First-principles data

HSE06 ΔSCF on r²SCAN+rVV10 geometries gives a C atom (bonded to 3 H and In; one of 2 alike) of intact adsorbed InMe3 on bare amorphous Al$_{2}$O$_{3}$ substrate (coverage 0.90 per nm²) (remark: its lab check passed, but had no case like this; one small patch, and a learned potential made the glass; partly dissociated, with a bond stretched by over 18%; at best metastable, as a reacted form is lower) an E$_{B}$(C 1s) (adsorbate-free surface E$_{vac}$ = 0, calibrated to one experimental line) of 289.63 eV.

r2SCAN predicts that ordered O-for-N substitution (1 per 8 N sites) in AlN (space group P6$_{3}$mc) (wurtzite structure, neutral Al8N7O cell of symmetry Cm, in shear on (10-10) along [-12-10], other stresses relaxed) (remark: the cell distorts with no load, and only one orientation of that was followed) has a total magnetic moment per 16-atom cell at 0% shear strain of 0.99 Bohr magnetons, a total magnetic moment per 16-atom cell at 1.4% shear strain of 1 Bohr magnetons, a total magnetic moment per 16-atom cell at 3.5% shear strain of 1 Bohr magnetons, a total magnetic moment per 16-atom cell at 7% shear strain of 1 Bohr magnetons, a total magnetic moment per 16-atom cell at 10.5% shear strain of 1 Bohr magnetons and a total magnetic moment per 16-atom cell at 14% shear strain of 1 Bohr magnetons.

r2SCAN predicts that an O atom (bonded to 2 In and 1 Ga; 3.02 Å from the defect) at interstitial H (charge -1; as H on metal; nearest metals Zn at 1.7 Å, In at 1.9 Å, In at 3.1 Å, Zn at 3.2 Å and In at 3.2 Å) in In-Ga-Zn oxide (amorphous, 4:1:1 metal atomic ratio) (remark: not checked against measurements; a learned potential made the glass; usually not the lowest form at this charge; without the cell's charged background, about 0.2 eV higher per unit of positive charge; with the core hole its sign may differ) has an initial-state contribution to the O 1s binding energy shift from the average over O atoms in the defect-free film of 0.12 eV and a defect-induced initial-state shift in the O 1s binding energy of the same atom of 0.20 eV.

HSE06 gives Y$_\text{Hf}$-Y$_\text{Hf}$ in ferroelectric orthorhombic HfO$_{2}$ (charge -1, spin 1/2, about C1 symmetry, nucleus: Hf with 7 O at 2.03 to 2.28 Å, 4.51 Å from the atom with the most spin) (remark: this charge is never the stable one; the electron may be partly the host's own) a spin density integrated over the atom's Voronoi cell of 0.002 electrons, a p-projected spin magnetization within the atom's PAW sphere of 0.001 electrons and a d-orbital spin population in the atom's PAW sphere of -0.001 electrons.

RPBE//rev-vdW-DF2 gives SiH$_{3}$SiH$_{2}$SiH$_{2}$ on CoSi(100) (Co/Si termination) precovered by N,N′-dimethylacetamidinate at 3.2 per nm² (1.56 nm² cell, Me-amd: N,N'-dimethylacetamidinate) (remark: the same calculation in rev-vdW-DF2 missed its lab check on clean surfaces; an adsorbate has partly split; an adsorbed state may be short-lived; the layer has a lower arrangement that the search missed; the clean surface was searched harder than the layer; the clean surface's cell may differ in width) a weakening of adsorption relative to the clean surface (positive if weaker) of 3.18 eV.

r²SCAN+rVV10 gives Pca2₁ HfO$_{2}$ with 6.25% Ag on cation sites, compensated by vacancies on 4.69% of O sites (stress-free, one quasi-random Hf30Ag2O61 cell, lowest unconstrained path found for polarization reversal in 32 formula units) (remark: not checked against measurements) an energy barrier for polarization reversal of 19.4 meV per formula unit.

DD-PBE0 on HSE06 geometries gives P$_\text{Si}$-F$_\text{O}$ in ZrSiO$_{4}$ (space group I4$_{1}$/amd) (charge +1, spin 1/2, about Cs symmetry, nucleus: P with 3 O at 1.54 Å, part of the defect and with the most spin) (remark: this charge is never the stable one; the isotropic part lacks core polarization) an isotropic component of the phosphorus-31 hyperfine tensor of 2428 MHz and a ³¹P dipolar HFC A$_{dip}$ (A∥ = A$_{iso}$ + 2A_dip) of 173 MHz.

RPBE predicts that Zr transport along the (10-12)/[1-210] symmetric tilt grain boundary in hexagonal close-packed Ru (remark: the same calculation in r2SCAN missed its lab check) has a Zr_Ru–V_Ru pair migration barrier along [1-210] of 2.24 eV and a Zr_Ru–V_Ru pair migration barrier along [10-1-1] of 3.12 eV.

r²SCAN-D4/SMD//B3LYP-D4 gives Hf silicate Si-O scission by F⁻(aq) (cluster model SiF$_{3}$-OHf(OH)$_{3}$) (3 further explicit waters, etchant at 1 mol/L, associative path) (remark: this method missed its lab check; the metal has fewer neighbors than in many solids, so may react far more easily than its film; the metal may hold too few waters; forms with a further bridge, which can be much lower, were left out) a Gibbs free energy barrier at 25 °C (largest rise from the reactants or any preceding minimum) of 38.3 kJ mol⁻¹ and a log10 of the per-bond transition state theory rate in s⁻¹ at 25 °C in 1 M etchant of 6.1.

rev-vdW-DF2 predicts that SiCl4 adsorbed on Si-terminated CoSi2(111) precovered with 16.1 Si per nm² (1.12 nm² cell) has an intramolecular Cl–Si bond length of the adsorbed species of 2.04 Å.

DD-PBE0 on HSE06 geometries predicts that Mg$_\text{i}$ in diamond cubic Si (space group Fd-3m) (charge +1, spin 1/2, about Td symmetry, nucleus: Si with 4 Si at 2.36 Å, 7.09 Å from the atom with the most spin, mean of 4 alike) (remark: probably depends on the cell's size; sensitive to the k-mesh; rough, as it's sensitive to the k-mesh; the isotropic part lacks core polarization) has an isotropic HFCC of ²⁹Si of -8.54 MHz and a silicon-29 dipolar hyperfine coupling constant (A∥ − A$_{iso}$)/2 of -0.06 MHz.

TASK gives an O vacancy with added F near the interface of Al-doped HfO2/SiO2 on Si(001) (0.5 Å into the amorphous SiO2 from interface 2, the first interface of SiO2 with HfO2) (remark: one site in one model; one charge is only metastable; includes a wider rearrangement of the stack; the same calculation in HSE06 missed its lab check) a thermodynamic transition level ε(+1/0) relative to the Si valence band maximum of 1.74 eV.

HSE06 ΔSCF on r²SCAN+rVV10 geometries predicts that a C atom (in C5HF6O2; bonded to O and 2 C; one of 2 alike) of reacted hexafluoroacetylacetone (enol) (split into C5HF6O2 (on Sn) and H (on O)) on bare rutile SnO2(110) (coverage 0.78 per nm²) (remark: not checked against measurements; other products may be lower; less sure, as electrons probably drifted into a level that the hole pulls down) has a core-level C 1s binding-energy shift (relative to C bonded to O and 2 C in gaseous Hhfac, a mean over 2 such atoms) of -0.87 eV.

harmonic transition-state theory on rev-vdW-DF2 gives the surface reaction Mo(N(CH$_{3}$)$_{2}$)4(a) → Mo(CH$_{3}$NCH$_{2}$)(N(CH$_{3}$)$_{2}$)3(a) + H(a) on Mo(110) with a preadsorbed NH density of 9.1 nm⁻² (1.75 nm² cell) (remark: this method missed its lab check on clean surfaces' barriers; the layer has a lower arrangement that the search missed; the layer rearranges into a higher form than its reference, and a lower one may exist; may be too fast, as any rise to the separated fragments isn't counted) a log10 of the reactive uptake coefficient at 300 °C, excluding site blocking by the layer of -3.1.

r2SCAN predicts that a freestanding 0.49 nm thick membrane with (0001) surface orientation, made of Ta$_{2}$N (space group P-3m1) (3 atomic layers, both faces Ta-terminated and cut 1.26 Å above the next N layer, 300 K, current along [1-100]) (remark: not checked against measurements) has a width-normalized ballistic conductance at ΔE$_{F}$ = -0.2 eV of 5.20 G₀/nm, a width-normalized ballistic conductance at ΔE$_{F}$ = -0.1 eV of 5.64 G₀/nm, a width-normalized ballistic conductance at ΔE$_{F}$ = +0.1 eV of 6.37 G₀/nm and a width-normalized ballistic conductance at ΔE$_{F}$ = +0.2 eV of 6.56 G₀/nm.

HSE06 gives S$_\text{Ge}$-Al$_\text{Ge}$ in diamond-cubic Ge (net spin 1 μB at charge 0 and 0 μB at charge -1) (remark: it has rearranged away from the named sites; one vibration describes it poorly; from an extrapolated curve; such values missed their lab check) a HR factor, q = 0, starting at the q = -1 geometry of 54.

HISS gives amorphous gallium zinc oxide (1:2 Ga:Zn) with one O replaced by N (at an O site originally bonded to Ga at 1.85 Å, Zn at 2.01 Å, Zn at 2.01 Å, Zn at 2.10 Å) (remark: a learned potential made the glass; not checked against measurements, and a related check on crystals missed; one site in one model; may include the glass's own relaxation) an E$_{c}$ − ε(+/-) of 2.07 eV and an ε(+/-) − E$_{v}$ of 1.63 eV.

binary-encounter-Bethe (BEB) theory on Hartree-Fock orbitals with an ωB97M-V threshold predicts that gaseous SiCl2(thf) (name: dichloro(tetrahydrofuran)silicon) (remark: this method missed its lab check) has a peak electron-impact total ionization cross section (TICS) of 20.3 Å².

HSE06 gives Sc$_\text{Si}$ in 3C-SiC (3C polytype, charge 0, spin 1/2, about C3v symmetry, nucleus: Si with 4 C at 1.84 to 1.90 Å, 3.86 Å from the atom with the most spin, mean of 6 alike) (remark: the isotropic part lacks core polarization) an isotropic HFCC of ²⁹Si of 0.92 MHz and a silicon-29 dipolar hyperfine coupling constant (A∥ − A$_{iso}$)/2 of -0.23 MHz.

DD-r²SCAN + one-dimensional multiphonon theory with HSE06 coupling predicts that Au on Mg's site in MgO (space group Fm-3m) (net spin 0 μB at charge +3 and 1 μB at charge +2) (remark: other routes probably dominate; the repulsion is overstated; such values missed their lab check badly, and real capture can be far faster) has a hole trapping cross-section at room temperature, direct multiphonon mechanism, trap charge +2 before capture of 5.9e-24 cm².

HSE06 ΔSCF on r²SCAN geometries predicts that a metal with a share of the trapped electrons at interstitial H (charge -1; with two electrons trapped on metals) in amorphous In-Ga-O with In:Ga = 1:1 (remark: not checked against measurements; a learned potential made the glass; some sites may ionize in a larger cell; some sites aren't minima in HSE06; most sites include a lasting rearrangement of the glass; most sites are probably less stable than at charge +1) has a 1σ width of the In 3d core-level shift (CLS) distribution for the 47 sites where that species is In of 0.28 eV.

RPBE on r²SCAN geometries gives vacancy-mediated antimony diffusion in Re (space group P6$_{3}$/mmc) (on Re's site, paired with a vacancy of Re) (remark: the same calculation in r2SCAN missed its lab check on differences between solutes) an intrinsic diffusion activation energy (equilibrium vacancies) of 4.46 eV and a diffusion activation energy at constant vacancy concentration of 1.33 eV.

r2SCAN predicts that Os migration by the vacancy mechanism in ZrN (space group Fm-3m) (on Zr's site, paired with a vacancy of Zr) (remark: not checked against measurements; a structure wasn't relaxed in its final electronic state) has a binding energy of the solute–vacancy pair (positive values mean binding) of 0.36 eV.

r²SCAN+rVV10 predicts that polar orthorhombic (Pca21) ZrO2 with Mg on 6.25% of the cation sites and Ta on 12.5% of the cation sites (stress-free, one quasi-random Zr26Ta4Mg2O64 cell, uniform polarization reversal with the polar and spacer layers swapping roles) (remark: the band's highest image may be no saddle; another path to the same state is lower) has a transition-state volume per cation of 36.01 Å³ and a calculated band-gap energy (at the transition state) of 4.45 eV.